Calculated properties

PBE0-D3(BJ)//ωB97X-D3(BJ) gives the gas-phase dissociative electron attachment e⁻ + Si(NMe2)(OMe)2 → Si(NMe2)(OMe) + OCH3⁻ (remark: not checked against measurements) a thermodynamic threshold energy at 0 K of 1.32 eV.
B2GP-PLYP-D3(BJ)//ωB97X-D3(BJ) gives the gas-phase dissociative electron attachment e⁻ + Ru(MeCp)(dmpd) → Ru(dmpd)⁻ + MeCp (dmpd: 2,4-dimethylpentadienyl) (remark: not checked against measurements) a thermodynamic threshold energy at 0 K of 5.13 eV.
PBE0-D3(BJ)//ωB97X-D3(BJ) predicts that the gas-phase dissociative electron attachment e⁻ + nPrNH2 → CH3CH2CHNH2 + H⁻ (parent molecule: propylamine) (remark: not checked against measurements) has a thermodynamic threshold energy at 0 K of 3.10 eV.
r²SCAN-D4//ωB97X-D3(BJ) predicts that the gas-phase dissociative ionization e⁻ + Y(OMe) → Y⁺ + OCH3 + 2 e⁻ (remark: not checked against measurements; a ground state's spin is unsure) has a thermodynamic threshold energy at 0 K of 10.91 eV.
B2GP-PLYP-D3(BJ)//ωB97X-D3(BJ) predicts that dissociative electron attachment to gas-phase AlH3 yielding AlH2⁻ + H (remark: not checked against measurements) has a thermodynamic threshold energy at 0 K of 2.58 eV.
B2GP-PLYP-D3(BJ)//ωB97X-D3(BJ) gives the gas-phase dissociative ionization e⁻ + SnCl3(NHtBu) → SnCl2(NHtBu) + Cl⁺ + 2 e⁻ (remark: not checked against measurements) a thermodynamic threshold energy at 0 K of 16.39 eV.
ωB97M-V//ωB97X-D3(BJ) predicts that the gas-phase dissociative ionization e⁻ + MoCp2(OH)2 → MoCp2(OH) + OH⁺ + 2 e⁻ (remark: not checked against measurements) has a thermodynamic threshold energy at 0 K of 15.84 eV.
ωB97M-V//ωB97X-D3(BJ) predicts that the gas-phase dissociative ionization e⁻ + Rh(CNMe) → Rh + CNMe⁺ + 2 e⁻ (CNMe: methyl isocyanide) (remark: not checked against measurements; a ground state's spin is unsure; an atom's spin-orbit lowering may be too small) has a thermodynamic threshold energy at 0 K of 13.55 eV.
r²SCAN-D4//ωB97X-D3(BJ) predicts that the gas-phase ion-pair formation e⁻ + SnH2I → SnHI⁺ + H⁻ + e⁻ (remark: not checked against measurements) has a thermodynamic threshold energy at 0 K of 9.58 eV.
PBE0-D3(BJ)//ωB97X-D3(BJ) predicts that the gas-phase dissociative ionization e⁻ + Si(allyl)H3 → SiH3⁺ + allyl + 2 e⁻ (remark: not checked against measurements) has a thermodynamic threshold energy at 0 K of 11.10 eV.
B2GP-PLYP-D3(BJ)//ωB97X-D3(BJ) gives the gas-phase dissociative electron attachment e⁻ + TaMe2 → TaMe⁻ + CH3 (remark: not checked against measurements; spin-contaminated) a thermodynamic threshold energy at 0 K of 2.57 eV.
B2GP-PLYP-D3(BJ)//ωB97X-D3(BJ) gives dissociative electron attachment to gas-phase SiFClBrI yielding SiFClI⁻ + Br (remark: not checked against measurements) a thermodynamic threshold energy at 0 K of 0.95 eV.
B2GP-PLYP-D3(BJ)//ωB97X-D3(BJ) predicts that the appearance of Zr⁺ from gas-phase ZrO under electron impact (co-products: O + 2 e⁻) (remark: not checked against measurements; a ground state's spin is unsure; an atom's spin-orbit lowering may be too small) has a thermodynamic threshold energy at 0 K of 14.36 eV.
r²SCAN-D4//ωB97X-D3(BJ) gives the gas-phase EI fragmentation AlH2(OH) + e⁻ → [AlH(OH)]⁺ + H + 2e⁻ (remark: not checked against measurements) a thermodynamic threshold energy at 0 K of 10.64 eV.
r²SCAN-D4//ωB97X-D3(BJ) predicts that the gas-phase ion-pair formation e⁻ + Mo(CO)4(NMe3) → Mo(CO)3(NMe3)⁻ + CO⁺ + e⁻ (remark: not checked against measurements) has a thermodynamic threshold energy at 0 K of 14.71 eV.
PBE0-D3(BJ)//ωB97X-D3(BJ) gives the gas-phase dissociative ionization e⁻ + P(vinyl)3 → P(vinyl)2 + C2H3⁺ + 2 e⁻ (remark: not checked against measurements) a thermodynamic threshold energy at 0 K of 11.71 eV.
ωB97M-V//ωB97X-D3(BJ) gives the gas-phase dissociative ionization e⁻ + TaO(OMe)3 → TaO(OMe)2⁺ + OCH3 + 2 e⁻ (remark: not checked against measurements) a thermodynamic threshold energy at 0 K of 12.21 eV.
CCSD(T)//ωB97X-D3(BJ) predicts that the gas-phase ion-pair formation e⁻ + MeNHNH2 → CH3NNH2⁺ + H⁻ + e⁻ (parent molecule: methylhydrazine) (remark: not checked against measurements) has a thermodynamic threshold energy at 0 K of 9.60 eV.
r²SCAN-D4//ωB97X-D3(BJ) gives the gas-phase dissociative electron attachment e⁻ + GeH(OMe) → Ge(OMe)⁻ + H (remark: not checked against measurements) a thermodynamic threshold energy at 0 K of 2.01 eV.
r²SCAN-D4//ωB97X-D3(BJ) predicts that the gas-phase ion-pair formation e⁻ + MoCl3(OtBu) → MoCl3⁻ + OtBu⁺ (rearranged) + e⁻ (remark: not checked against measurements) has a thermodynamic threshold energy at 0 K of 7.18 eV.
B2GP-PLYP-D3(BJ)//ωB97X-D3(BJ) predicts that the gas-phase ion-pair formation e⁻ + SnMe2(NMe2) → SnMe2⁺ + NMe2⁻ + e⁻ (remark: not checked against measurements) has a thermodynamic threshold energy at 0 K of 8.78 eV.
ωB97M-V//ωB97X-D3(BJ) predicts that the gas-phase dissociative ionization e⁻ + Ti(allyl)Cl3 → Ti(allyl)Cl2⁺ + Cl + 2 e⁻ (remark: not checked against measurements) has a thermodynamic threshold energy at 0 K of 11.06 eV.
PBE0-D3(BJ)//ωB97X-D3(BJ) predicts that the gas-phase dissociative electron attachment e⁻ + HfCpF3 → HfCpF2 + F⁻ (remark: not checked against measurements) has a thermodynamic threshold energy at 0 K of 3.35 eV.
B2GP-PLYP-D3(BJ)//ωB97X-D3(BJ) gives the gas-phase ion-pair formation e⁻ + HfCl3(acac) → HfCl2(acac)⁺ + Cl⁻ + e⁻ (acac: acetylacetonato) (remark: not checked against measurements) a thermodynamic threshold energy at 0 K of 6.93 eV.
CCSD(T)//ωB97X-D3(BJ) predicts that dissociative electron attachment to gas-phase TiCl3 yielding Cl⁻ and TiCl2 (remark: not checked against measurements) has a thermodynamic threshold energy at 0 K of 1.04 eV.
B2GP-PLYP-D3(BJ)//ωB97X-D3(BJ) predicts that the gas-phase dissociative electron attachment e⁻ + Zr(MeCp)2(OMe) → Zr(MeCp)(OMe) + MeCp⁻ (remark: not checked against measurements) has a thermodynamic threshold energy at 0 K of 2.93 eV.
B2GP-PLYP-D3(BJ)//ωB97X-D3(BJ) gives the gas-phase dissociative electron attachment e⁻ + Hf(NMe2)2(OH) → Hf(NMe2)(OH)⁻ + NMe2 (remark: not checked against measurements) a thermodynamic threshold energy at 0 K of 3.71 eV.
r²SCAN-D4//ωB97X-D3(BJ) predicts that the gas-phase dissociative electron attachment e⁻ + ZrF4(PMe3) → ZrF4⁻ + PMe3 (remark: not checked against measurements) has a thermodynamic threshold energy at 0 K of 0.28 eV.
B2GP-PLYP-D3(BJ)//ωB97X-D3(BJ) gives the gas-phase electron-impact dissociative ionization AlCl(NH2)2 + e⁻ → NH2⁺ + AlCl(NH2) + 2e⁻ (remark: not checked against measurements) a thermodynamic threshold energy at 0 K of 15.62 eV.
ωB97M-V//ωB97X-D3(BJ) gives gas-phase dissociative attachment (e + Sc(SH)2 → SH⁻ + Sc(SH)) (remark: not checked against measurements; a ground state's spin is unsure; spin-contaminated) a thermodynamic threshold energy at 0 K of 1.47 eV.
CCSD(T)//ωB97X-D3(BJ) predicts that the gas-phase dissociative ionization e⁻ + Ni(NH2)2 → Ni(NH2)⁺ + NH2 + 2 e⁻ (remark: not checked against measurements) has a thermodynamic threshold energy at 0 K of 11.00 eV.
r²SCAN-D4//ωB97X-D3(BJ) gives the gas-phase ion-pair formation e⁻ + SnH2Et2 → SnH2Et⁻ + C2H5⁺ + e⁻ (remark: not checked against measurements) a thermodynamic threshold energy at 0 K of 9.01 eV.